Computed values

| compound | symmetry | case | functional | remark | result | experiment |
|---|---|---|---|---|---|---|
| the reaction RhCl(PF3)2* → Rh(PF3)2* + Cl* on Rh(111) precovered with 5.1 O per nm² | - | 1.57 nm² cell | rev-vdW-DF2 | this method missed its lab check on clean surfaces' barriers; the barrier may be too high, as the path starts above the reactants' lowest state | reaction barrier measured from the adsorbed reactant 0.43 eV; saddle-point energy with respect to the gaseous reactant -2.23 eV; transition-state energy relative to that on the clean surface, both referenced to the gas phase 1.02 eV | - |
| Ta5N6 | P63/mcm, No. 193 | H interstitial migration | r2SCAN+rVV10 on rescaled r2SCAN geometries | not checked against measurements; the real crystal is probably full of vacancies, unlike this ideal one | classical energy barrier to three-dimensional migration (no ZPE) 2.88 eV; 3D diffusion barrier with r2SCAN zero-point correction 2.84 eV | - |
| bare InAs(001)-β2(2×4) | - | reaction Al(CH3)3(g) → Al(CH3)2* + CH3* (dissociative adsorption; Al(CH3)2 goes to the As atom and CH3 to the In atom) at a threefold atom at the trench's edge and the dimer atom that it bears (bare In and bare As), cell cross-section 2.96 nm² parallel to the surface | RPBE//r2SCAN+rVV10 | r2SCAN+rVV10 missed its lab check on barriers | activation barrier relative to the adsorbed state 0.07 eV; relative energy of the transition state (zero = separated reactants) 0.09 eV; reverse barrier 0.11 eV | - |
| Zn2SnO4 (P4122) with Si at 1.5×10²¹ cm⁻³ on 12.5% of Sn sites | - | periodic array of neutral dopants, at the undoped r2SCAN lattice, site symmetry 2 | r2SCAN meta-GGA | not checked against measurements | mean radius R_1 of the first coordination shell of Si 1.842 angstrom; minimum nearest-neighbor bond length d_min of Si 1.785 angstrom; largest first-shell Si–neighbor separation 1.897 angstrom; distance of Si from the ideal lattice position 0.03 angstrom; mean NN distance d_NN of the replaced atom (undoped host) 2.076 angstrom | - |
| HCN on the (111) surface of platinum | - | - | rev-vdW-DF2 | this method missed its lab check | chemisorption or physisorption energy (negative if bound) -1.12 eV; formation energy relative to CH4(g), NH3(g) and H2(g) 2.09 eV | - |
| V_O–2F complex near the GeO2/Ge(001) interface | - | 0.4 Å from interface 1 on the amorphous GeO2 side | HISS | one site in one model; not checked against measurements | E_bind(2 F) referenced to free atoms, positive for binding, q = 0 for both initial and final states 8.73 eV; E_b relative to 2 isolated F atoms (E_b > 0 if bound), E_F at the valence band maximum of Ge 8.73 eV; binding energy relative to 2 free F atoms (positive if bound), Fermi level at mid-gap of Ge 8.73 eV; E_b(2 F), free-atom reference, positive if bound, E_F at E_C(Ge) 8.73 eV | - |
| Pd2Si | P-62m, No. 189 | B interstitial defect, alternative low-energy site, B coordinated by 6 Pd and 2 Si, host Si displaced off lattice sites, 1.06 Å from the nearest ideal Si site | RPBE on rescaled r2SCAN geometries | not checked against measurements | energy relative to the most stable r2SCAN site (B with 2 Si and 3 Pd neighbors) excluding zero-point energy 0.10 eV | - |
| ZrAl3 | I4/mmm, No. 139 | D0₂₃ type, tensile loading in the [100] direction under uniaxial stress | r2SCAN meta-GGA | - | d(Al–Al) (most elongated Al–Al bond, tensile strain ε = 0%) 2.944 angstrom; d(Al–Al) (most elongated Al–Al bond, tensile strain ε = 1%) 2.957 angstrom; d(Al–Al) (most elongated Al–Al bond, tensile strain ε = 2.5%) 2.975 angstrom; d(Al–Al) (most elongated Al–Al bond, tensile strain ε = 5%) 3.007 angstrom; d(Al–Al) (most elongated Al–Al bond, tensile strain ε = 7.5%) 3.041 angstrom; d(Al–Al) (most elongated Al–Al bond, tensile strain ε = 10%) 3.078 angstrom | - |
| a-HfO2 on a-InGa3Zn2O8 | - | In atom (bonded to 7 O at 2.14 to 2.50 Å; 3.0 Å from the defect's centre; 1.7 Å into the amorphous InGa3Zn2O8 from the interface) at a Ga vacancy with added 3 H (charge 0; 2.5 Å into the amorphous InGa3Zn2O8 from the interface) in a stack | r2SCAN ΔSCF on HSE06 geometries | atoms' shifts narrowly missed their lab check; one small model of the interface | E_B(In 3d, with defect) − E_B(In 3d, same atom without defect) 0.09 eV | - |
| outward diffusion of F at the W(110) surface | - | the most weakly bound atom of an adsorbed layer of 10.5 F atoms/nm² (6 per cell), with the others left on the surface, from its most stable site 2.15 to 4.3 Å deep to that up to 2.15 Å deep | BEEF-vdW on rescaled rev-vdW-DF2 geometries | not checked against measurements; the saddle leads to a state with another adatom moved; not the effective barrier, as the route passes a lower minimum that would trap the atom | energy of the saddle point relative to the starting site, without zero-point energy 0.70 eV | - |
| H transfer to the surface (SiH4* → SiH3* + H*) on the Si-terminated (112) slab of tetragonal WSi2 with a preadsorbed F layer of 16.9 atoms nm⁻² | - | 1.24 nm² of surface per periodic cell | RPBE//rev-vdW-DF2 | the surface itself rearranges; the layer rearranges into a lower form than its reference; the layer rearranges into a higher form than its reference, and a lower one may exist; the layer has a lower arrangement that the search missed; may include a further rebuilding of the surface | E_a,rev (from separately adsorbed products) 1.52 eV | - |
| In-Ga-Zn oxide (amorphous, 1:3:6 metal atomic ratio) | - | Ga atom (bonded to 4 O; 2.39 Å from the defect) at an O vacancy holding one H (charge +1; as H on metal; the missing O was bonded to 2 Ga and 2 Zn; nearest metals Zn at 1.8 Å, Ga at 1.9 Å, Ga at 2.4 Å, Zn at 2.4 Å and Ga at 3.5 Å) | r2SCAN meta-GGA | not checked against measurements; a learned potential made the glass; without the cell's charged background, about 0.2 eV higher per unit of positive charge; with the core hole its sign may differ | initial-state Ga 1s core-level binding energy shift relative to the Ga average in the defect-free film 0.38 eV; initial-state chemical shift of the Ga 1s XPS binding energy from the same atom's defect-free value 0.36 eV | - |
| CoAl | Pm-3m, No. 221 | pulled along [100] under a steady isostatic pressure of 4 GPa, otherwise free to deform, stress and strain zeroed after pressurization | r2SCAN meta-GGA | run without spin, though a magnetic state lies lower at the highest stress; past the first instability in r2SCAN | H(ε = 42.5%) − H(ε = 0) in tension 589.8 meV per atom; H(ε = 45%) − H(ε = 0) in tension 649.6 meV per atom; H(ε = 47.5%) − H(ε = 0) in tension 712.1 meV per atom; H(ε = 50%) − H(ε = 0) in tension 777.0 meV per atom; H(ε = 52.5%) − H(ε = 0) in tension 843.7 meV per atom; H(ε = 55%) − H(ε = 0) in tension 912.1 meV per atom | - |
| zircon-type ZrSiO4 | - | defect pair of a P atom occupying a Si lattice site and an Al atom occupying a Si lattice site, minimum-energy configuration at every charge state | HSE06 hybrid DFT | the supercell may bias an open shell's anisotropy; not checked against measurements | Fermi level above E_V at which the stable charge state changes between +1 and 0, for a hydrostatic volume change of -1.5% 0.387 eV; Fermi level above E_V at which the stable charge state changes between +1 and 0, for a hydrostatic volume change of +1.5% 0.416 eV; thermodynamic transition level ε(+1/0) relative to the valence band maximum under -2% biaxial strain in the (001) plane 0.360 eV; thermodynamic transition level ε(+1/0) relative to the valence band maximum under +2% biaxial strain in the (001) plane 0.425 eV; (+1/0) charge transition level above the VBM at -1% strain under uniaxial stress along [100], most favorable defect orientation 0.427 eV; (+1/0) charge transition level above the VBM at +1% strain under uniaxial stress along [100], most favorable defect orientation 0.445 eV | - |
| substrate-free ZrO2 film 6 cation layers thick, cut parallel to the (-111) plane of the monoclinic P21/c crystal | - | adsorbate-free, 2 Dy substituted for Zr and 1 O removed per 44 Å² cell, Dy one cation layer below the outermost | one-shot HSE06 on r2SCAN+rVV10 orbitals and geometries | the same calculation in r2SCAN+rVV10 missed its lab check; includes a move of the O vacancy to the surface | Dy dopant segregation energy referenced to the mid-film position, negative for favorable segregation -0.508 eV per Dy | - |
| gas-phase protolysis Rh(EtCp)(CO)2 + HBr → RhBr(CO)2 + EtCpH | - | EtCpH: 1-ethylcyclopentadiene | transition-state theory with Eckart tunneling on ωB97M-V//ωB97X-D3(BJ) | this method missed its lab check on rates | log10 of the high-pressure-limit rate constant (cm³ molecule⁻¹ s⁻¹) at 100 °C -25.6; log10 of the high-pressure-limit rate constant (cm³ molecule⁻¹ s⁻¹) at 200 °C -23.1; log10 of the high-pressure-limit rate constant (cm³ molecule⁻¹ s⁻¹) at 300 °C -21.4; log10 of the high-pressure-limit rate constant (cm³ molecule⁻¹ s⁻¹) at 400 °C -20.2 | - |
| Ni_6/SiO2(101) (α-cristobalite, 2.4 OSiMe3 nm⁻², 2.4 OH nm⁻²) | - | most stable configuration found, no reaction with the surface | r2SCAN+rVV10 | this method missed its lab check; may include a change of the surface itself; an atom lies within the surface; includes the cost of raising sunken adatoms to the surface; rests on an intact structure that is metastable against reacting with the surface | island binding energy per atom with respect to well-separated adatoms (> 0 if bound) 1.17 eV; energy cost of splitting off one atom as an isolated adatom 1.54 eV | - |
| gas-phase ion-pair formation e⁻ + AsCl2(NHtBu) → AsCl2⁻ + NHtBu⁺ (rearranged) + e⁻ | - | - | CCSD(T)//ωB97X-D3(BJ) | not checked against measurements; a ground state's spin is unsure | thermochemical threshold at 0 K 6.12 eV | - |
| reconstructed clean monoclinic HfO2(001) after O → 2 F replacement at a density of 5.7 per nm² | - | recoil ejection of F from the surface, topmost F, bonded to 1 surface Hf atom, initial velocity along the outward normal, 1.06 nm² supercell, T = 0 K | RPBE on r2SCAN geometries | not checked against measurements | unrelaxed binding energy of F (cost of removal as a neutral atom, all atoms fixed) 6.98 eV | - |
| amorphous Ga-Zn mixed oxide with a molar Ga-to-Zn ratio of 1:1 | - | O atom (bonded to 2 Ga and 1 Zn; 2.84 Å from the defect) at an O vacancy (charge 0; the missing O was bonded to 2 Ga and 1 Zn; nearest metals Ga at 1.5 Å, Ga at 1.7 Å, Zn at 2.5 Å, Ga at 3.5 Å and Ga at 3.8 Å) | r2SCAN meta-GGA | such values missed their lab check; a learned potential made the glass | C_Q (e²qQ/h) of ¹⁷O 5.11 MHz; EFG asymmetry parameter η 0.75 | - |
| γ-InSe:Si (R3m) with 3.12% of In replaced by Si (5.3 × 10^20 cm^-3) | - | bulk layered host, neutral dopants in periodic supercell geometry at the site neighboring 3 Se and 1 In (top half of the layer in z), lattice held at undoped r2SCAN+rVV10 values, site sym. 3m, w/o SOC | LAK on r2SCAN+rVV10 geometries | not checked against measurements; another form is close in energy, and other methods may prefer it | rigid-band Fermi level above the CBM of the pristine host at the same electron density 0.649 eV; electronic density of states at E_F from the undoped band structure, rigidly filled with the same number of conduction electrons 5.2e+21 per eV per cm³ | - |
| a shorted capacitor of wurtzite Al0.86B0.14N (0001) between Mo(111) electrodes | - | 8 cation planes thick, ordered alloy with zigzag chains of the rarer cation, bcc Mo strained to fit the film, abrupt single-domain model, planes counted from the interface that the polarization points away from | r2SCAN+rVV10 | not checked against measurements | out-of-plane polar cation–anion displacement in cation layer 7 0.55 angstrom; out-of-plane polar cation–anion displacement in cation layer 8 0.59 angstrom | - |
| reaction CHCHCCHC* → CHCHCCH* + C* on Mo/Si-terminated tetragonal MoSi2(110) | - | - | rev-vdW-DF2 | not checked against measurements | surface reaction energy ΔE, each adsorbate in its own cell -0.05 eV | - |
| tetragonal rutile SnO2 | - | defect pair of a Ta atom occupying a Sn lattice site and an Al atom occupying a Sn lattice site, charge +1, spin 1/2, about Cs symmetry, nucleus: Sn with 6 O at 2.05 to 2.10 Å, 4.64 Å from the atom with the most spin, mean of 2 alike | DD-PBE0 on HSE06 geometries | - | Voronoi spin population of the atom 0.000 electrons | - |
| interstitial-type O defect near the boundary of non-crystalline Al2O3 on non-crystalline SiO2 | - | a-Al2O3 at 2.0 Å from interface 1, q = +2 with 3 bonded Al, q = -2 with 4 bonded Al, Fermi level at E_V of amorphous Al2O3, against gas-phase O2 molecules | HISS | one site in one model; includes a wider rearrangement of the stack; not converged with the cell's size; not checked against measurements | E^f (q = -1) 3.25 eV | - |
| Si-I | - | defect pair of a substitutional Sb dopant and a substitutional Pt dopant, overall spin moment 0 μB when the defect charge is +1, 1 μB when it is 0 | r2SCAN meta-GGA | such energies were too low in their lab check | E_em^vert (e⁻ capture, initial q = +1) 0.30 eV; Franck-Condon photoionization energy for electron release from charge 0 0.51 eV; vertical luminescence energy for valence-band hole capture, initial defect charge 0 0.27 eV; vertical optical transition energy for hole ionization at q = +1 0.47 eV | - |
| GaSe-type Ga2SSe homobilayer with Se-terminated inner faces and S-terminated outer faces in AbbA BaaB stacking, Ga pairs in the middle of each layer | - | atomic planes listed from the bottom, A/B/C for anions and a/b/c for cations | r2SCAN+rVV10 | not checked against measurements | theoretical bandgap energy 2.21 eV | - |
| 3L GaSe (AbbA/CaaC/AbbA) | - | atomic planes listed from the bottom, A/B/C for anions and a/b/c for cations | rev-vdW-DF2 | not checked against measurements; sensitive to the choice of valence shells | interlayer adhesion energy per interface 15.62 meV/Å² | - |
| heavily indium-doped 4H-SiC (P6_3mc) with 0.781% carbon-site substitution (3.8×10²⁰ cm⁻³) | - | ordered array of neutral impurities on hexagonal (h) sites, 4 nearest-neighbor Si, pure host's r2SCAN lattice, local symmetry 3m, spin-orbit coupling neglected | r2SCAN meta-GGA | not checked against measurements; another form is close in energy, and other methods may prefer it | cell volume times rms matrix element of the dopant potential between valence states separated by 0.31 Å⁻¹ and lying 0.06 eV from the band edge 75 eV Å³ | - |
| Co | Fm-3m, No. 225 | (335)-oriented surface, non-reconstructed, misoriented from the (111) plane | r2SCAN+rVV10 on rescaled PBEsol geometries | not checked against measurements | work function Φ 4.79 eV | Co (fcc, Fm-3m): work function 5 eV |
| clean TiC(100) surface with an adsorbed Ni_4 cluster | - | most stable configuration found, no reaction with the surface | RPBE | the same calculation in r2SCAN+rVV10 missed its lab check | island binding energy per atom with respect to well-separated adatoms (> 0 if bound) 0.60 eV; energy cost of splitting off one atom as an isolated adatom 1.17 eV; energy per atom relative to the bulk metal 0.71 eV; E_b = (E_slab + n E_atom − E_cluster/slab)/n 3.43 eV; ΔE of fission into supported clusters of size 2 and 2 1.13 eV | - |
| amorphous In-Ga-Zn oxide (In:Ga:Zn = 2:3:1) | - | hydroxyl's H at an O vacancy holding two H (charge +2) | r2SCAN meta-GGA | such values missed their lab check, which had only other elements; a learned potential made the glass; some sites include a lasting rearrangement of the glass | unsigned quadrupolar coupling C_Q of the ²H nucleus, average of 8 sites 0.263 MHz; minimum magnitude of the ²H quadrupolar coupling constant C_Q over 8 sites 0.216 MHz; largest ²H NMR quadrupolar coupling magnitude C_Q in a set of 8 sites 0.289 MHz; 1σ variation over 8 sites in the unsigned ²H NMR quadrupolar coupling C_Q 0.026 MHz | - |